First-principles data

According to DFT (r2SCAN), YZr$_3$Mn$_4$Fe$_{16}$ (P$\bar{4}$3m, cubic) has a largest atomic moment of 3.76 μB, a magnetisation of 1.71 T, a size of the spin polarisation at Fermi level of 75 % and a lead of parallel spins over the best other order of 115 meV per magnetic atom.
According to DFT (r2SCAN), Y$_2$Zr$_3$Pt$_6$Sb$_6$ (Cm, monoclinic) has a theoretical Kane energy of the transition across the least direct gap of 1.61 eV.
At the DFT (r2SCAN) level, α-silver aluminate (temperature: 300) shows a lattice thermal conductivity in its best direction at 300 K by the Boltzmann equation in r2SCAN of 46.05 W/(m K), a mean lattice thermal conductivity with one isotope of each element at 300 K by the Boltzmann equation in r2SCAN of 43.85 W/(m K), a share of the heat-carrying phonons' scattering that is by four-phonon collisions at 300 K by the Boltzmann equation in r2SCAN of 12.2 %, a free path beyond which half of the heat is carried at 300 K by the Boltzmann equation in r2SCAN of 48.3 nm, a lattice thermal conductivity along a at 300 K by the Boltzmann equation in r2SCAN of 46.05 W/(m K) and a lattice thermal conductivity along b at 300 K by the Boltzmann equation in r2SCAN of 46.05 W/(m K).
At the perturbation theory (r2SCAN) level, TlCu$_2$TaTe$_4$ (C2, monoclinic) (temperature: 600, bands: hse06, carriers: holes, doping: 19) shows an electronic permittivity, as AMSET was given it of 8.9.